DFT results

[r2SCAN+rVV10] NiAl(110) with 4.3 F per nm² on its terrace, etch step *AlF2 + *F → AlF3(g) (the Al is an adatom, and takes F from the terrace), 0.92 nm² cell (remark: the saddle may be that of another motion): Al-F separation at the saddle point (bond formed in the reaction) = 3.08 Å, ν_imag of the transition state (lower bound) = 67 cm⁻¹